DFT results

| formula | symmetry | method | reflectance (450 nm) [%] | reflectance (550 nm) [%] | reflectance (633 nm) [%] | reflectance (650 nm) [%] |
|---|---|---|---|---|---|---|
| SnIn2Au6 | C2/m | DFT-r2SCAN | 65 | 67 | 68 | 68 |